{"compound": "Y3IrAg", "space_group": "Fmmm", "method": "r²SCAN", "interband contribution to ε_2 at 3 eV": 9.3, "interband contribution to ε_2 at 5 eV": 8.0}
{"compound": "trigonal SrPdPt₂Ge₂", "space_group": "P3̄m1", "method": "r²SCAN", "interband contribution to ε_2 at 0.5 eV": 56, "interband contribution to ε_2 at 0.75 eV": 21, "interband contribution to ε_2 at 1 eV": 14, "interband contribution to ε_2 at 1.25 eV": 12, "interband contribution to ε_2 at 1.5 eV": 8.7, "interband contribution to ε_2 at 2 eV": 7.8}
{"compound": "orthorhombic CePtSi₂", "space_group": "Cmcm", "method": "r²SCAN", "interband contribution to ε_2 at 3 eV": 12, "interband contribution to ε_2 at 5 eV": 8.8}
{"compound": "hexagonal ScCuAl", "space_group": "P6̄2m", "method": "r²SCAN", "interband contribution to ε_2 at 3 eV": 10, "interband contribution to ε_2 at 5 eV": 9.5}
{"compound": "orthorhombic Mg₆ZnGa₂", "space_group": "Immm", "method": "r²SCAN", "interband contribution to ε_2 at 3 eV": 12, "interband contribution to ε_2 at 5 eV": 2.8}
{"compound": "cubic La₃Ni₄Ga₄", "space_group": "I4̄3m", "method": "r²SCAN", "interband contribution to ε_2 at 0.5 eV": 54, "interband contribution to ε_2 at 0.75 eV": 35, "interband contribution to ε_2 at 1 eV": 25, "interband contribution to ε_2 at 1.25 eV": 30, "interband contribution to ε_2 at 1.5 eV": 36, "interband contribution to ε_2 at 2 eV": 23}
{"compound": "tetragonal BaSr₂SbN", "space_group": "P4/mmm", "method": "r2SCAN+rVV10", "interband contribution to ε_2 at 3 eV": 7.1, "interband contribution to ε_2 at 5 eV": 6.0}
{"compound": "MgAu6In", "space_group": "I4/mmm", "method": "r²SCAN", "interband contribution to ε_2 at 0.5 eV": 54, "interband contribution to ε_2 at 0.75 eV": 41, "interband contribution to ε_2 at 1 eV": 29, "interband contribution to ε_2 at 1.25 eV": 18, "interband contribution to ε_2 at 1.5 eV": 11, "interband contribution to ε_2 at 2 eV": 9.6}
{"compound": "Heusler UAu₂In", "method": "r²SCAN", "interband contribution to ε_2 at 0.5 eV": 64, "interband contribution to ε_2 at 0.75 eV": 70, "interband contribution to ε_2 at 1 eV": 58, "interband contribution to ε_2 at 1.25 eV": 41, "interband contribution to ε_2 at 1.5 eV": 31, "interband contribution to ε_2 at 2 eV": 14}
{"compound": "rhombohedral Sb₄S₃", "space_group": "R3̄m", "method": "r2SCAN+rVV10", "interband contribution to ε_2 at 3 eV": 25, "interband contribution to ε_2 at 5 eV": 6.9}
{"compound": "hexagonal Sc₃Ru₃GeP₂", "space_group": "P6̄2m", "method": "r²SCAN", "interband contribution to ε_2 at 0.5 eV": 5.5, "interband contribution to ε_2 at 0.75 eV": 8.7, "interband contribution to ε_2 at 1 eV": 11, "interband contribution to ε_2 at 1.25 eV": 15, "interband contribution to ε_2 at 1.5 eV": 22, "interband contribution to ε_2 at 2 eV": 19}
{"compound": "Mn3Co", "space_group": "I4/mmm", "method": "r²SCAN", "interband contribution to ε_2 at 0.5 eV": 29, "interband contribution to ε_2 at 0.75 eV": 29, "interband contribution to ε_2 at 1 eV": 30, "interband contribution to ε_2 at 1.25 eV": 29, "interband contribution to ε_2 at 1.5 eV": 26, "interband contribution to ε_2 at 2 eV": 24}
{"compound": "tetragonal Ca₂Ni₄PtGe₃", "space_group": "P4̄m2", "method": "r²SCAN", "interband contribution to ε_2 at 0.5 eV": 48, "interband contribution to ε_2 at 0.75 eV": 33, "interband contribution to ε_2 at 1 eV": 23, "interband contribution to ε_2 at 1.25 eV": 25, "interband contribution to ε_2 at 1.5 eV": 21, "interband contribution to ε_2 at 2 eV": 13}
{"compound": "cubic Cr₄RhIr", "space_group": "F4̄3m", "method": "r²SCAN", "interband contribution to ε_2 at 3 eV": 24, "interband contribution to ε_2 at 5 eV": 13}
{"compound": "Nb2NiSeS4", "space_group": "Cmcm", "method": "r2SCAN+rVV10", "interband contribution to ε_2 at 0.5 eV": 8.0, "interband contribution to ε_2 at 0.75 eV": 9.3, "interband contribution to ε_2 at 1 eV": 7.0, "interband contribution to ε_2 at 1.25 eV": 9.7, "interband contribution to ε_2 at 1.5 eV": 12, "interband contribution to ε_2 at 2 eV": 14}
{"compound": "orthorhombic Sr₄MgAg₃", "space_group": "Pmm2", "method": "r²SCAN", "interband contribution to ε_2 at 0.5 eV": 69, "interband contribution to ε_2 at 0.75 eV": 49, "interband contribution to ε_2 at 1 eV": 27, "interband contribution to ε_2 at 1.25 eV": 18, "interband contribution to ε_2 at 1.5 eV": 12, "interband contribution to ε_2 at 2 eV": 6.4}
{"compound": "orthorhombic Ba₆Au₅Sb", "space_group": "Immm", "method": "r²SCAN", "interband contribution to ε_2 at 3 eV": 4.0, "interband contribution to ε_2 at 5 eV": 5.1}
{"compound": "Sc2HfAuN", "space_group": "P4/mmm", "method": "r²SCAN", "interband contribution to ε_2 at 3 eV": 8.9, "interband contribution to ε_2 at 5 eV": 8.0}
{"compound": "orthorhombic Ca₅Zn₆", "space_group": "Cmmm", "method": "r²SCAN", "interband contribution to ε_2 at 0.5 eV": 72, "interband contribution to ε_2 at 0.75 eV": 41, "interband contribution to ε_2 at 1 eV": 26, "interband contribution to ε_2 at 1.25 eV": 20, "interband contribution to ε_2 at 1.5 eV": 15, "interband contribution to ε_2 at 2 eV": 7.2}
{"compound": "tetragonal NaPd₂Ge₂", "space_group": "I4/mmm", "method": "r²SCAN", "interband contribution to ε_2 at 0.5 eV": 59, "interband contribution to ε_2 at 0.75 eV": 35, "interband contribution to ε_2 at 1 eV": 21, "interband contribution to ε_2 at 1.25 eV": 22, "interband contribution to ε_2 at 1.5 eV": 15, "interband contribution to ε_2 at 2 eV": 10}
{"compound": "trigonal SrSnGe", "space_group": "P3m1", "method": "r²SCAN", "interband contribution to ε_2 at 0.5 eV": 9.1, "interband contribution to ε_2 at 0.75 eV": 7.4, "interband contribution to ε_2 at 1 eV": 7.9, "interband contribution to ε_2 at 1.25 eV": 8.9, "interband contribution to ε_2 at 1.5 eV": 8.2, "interband contribution to ε_2 at 2 eV": 19}
{"compound": "orthorhombic BaAuGe₂", "space_group": "Cmcm", "method": "r²SCAN", "interband contribution to ε_2 at 3 eV": 11, "interband contribution to ε_2 at 5 eV": 6.1}
{"compound": "orthorhombic SrMgIr", "space_group": "Pnma", "method": "r²SCAN", "interband contribution to ε_2 at 3 eV": 11, "interband contribution to ε_2 at 5 eV": 4.3}
{"compound": "tetragonal ScZrAl₂", "space_group": "P4/mmm", "method": "r²SCAN", "interband contribution to ε_2 at 0.5 eV": 34, "interband contribution to ε_2 at 0.75 eV": 34, "interband contribution to ε_2 at 1 eV": 28, "interband contribution to ε_2 at 1.25 eV": 22, "interband contribution to ε_2 at 1.5 eV": 19, "interband contribution to ε_2 at 2 eV": 18}
{"compound": "monoclinic Sr₂AuSn₃", "space_group": "Cm", "method": "r²SCAN", "interband contribution to ε_2 at 0.5 eV": 58, "interband contribution to ε_2 at 0.75 eV": 38, "interband contribution to ε_2 at 1 eV": 29, "interband contribution to ε_2 at 1.25 eV": 30, "interband contribution to ε_2 at 1.5 eV": 25, "interband contribution to ε_2 at 2 eV": 20}
{"compound": "PdAgGa4", "space_group": "Fddd", "method": "r²SCAN", "interband contribution to ε_2 at 0.5 eV": 37, "interband contribution to ε_2 at 0.75 eV": 25, "interband contribution to ε_2 at 1 eV": 22, "interband contribution to ε_2 at 1.25 eV": 24, "interband contribution to ε_2 at 1.5 eV": 23, "interband contribution to ε_2 at 2 eV": 29}
{"compound": "Ta2V4C3P3", "space_group": "C2/c", "method": "r²SCAN", "interband contribution to ε_2 at 0.5 eV": 56, "interband contribution to ε_2 at 0.75 eV": 45, "interband contribution to ε_2 at 1 eV": 36, "interband contribution to ε_2 at 1.25 eV": 26, "interband contribution to ε_2 at 1.5 eV": 26, "interband contribution to ε_2 at 2 eV": 20}
{"compound": "orthorhombic SrGa₂Al₄", "space_group": "Cmmm", "method": "r²SCAN", "interband contribution to ε_2 at 0.5 eV": 62, "interband contribution to ε_2 at 0.75 eV": 35, "interband contribution to ε_2 at 1 eV": 31, "interband contribution to ε_2 at 1.25 eV": 38, "interband contribution to ε_2 at 1.5 eV": 38, "interband contribution to ε_2 at 2 eV": 32}
{"compound": "orthorhombic DyPdGa", "space_group": "Pnma", "method": "r²SCAN", "interband contribution to ε_2 at 3 eV": 9.1, "interband contribution to ε_2 at 5 eV": 8.3}
{"compound": "monoclinic Ca₃Cu₂Ge₄", "space_group": "C2/m", "method": "r²SCAN", "interband contribution to ε_2 at 3 eV": 12, "interband contribution to ε_2 at 5 eV": 6.5}
{"compound": "trigonal EuMgCdAs₂", "space_group": "P3m1", "method": "r²SCAN", "interband contribution to ε_2 at 3 eV": 11, "interband contribution to ε_2 at 5 eV": 12}
{"compound": "NbCuSi", "space_group": "Pnma", "method": "r²SCAN", "interband contribution to ε_2 at 0.5 eV": 75, "interband contribution to ε_2 at 0.75 eV": 47, "interband contribution to ε_2 at 1 eV": 33, "interband contribution to ε_2 at 1.25 eV": 28, "interband contribution to ε_2 at 1.5 eV": 22, "interband contribution to ε_2 at 2 eV": 20}